Simulation summary

formula; system; method; remark; (+2/0) charge transition level above the VBM of monolayer WS2 [eV]
S on O's site near the interface of amorphous HfO2 on monolayer WS2; 0.7 Å into the amorphous HfO2 from interface 1, at a site bonded to 2 Hf; TASK; "one site in one model; not converged with the cell's size; the same calculation in HSE06 missed its lab check"; 0.79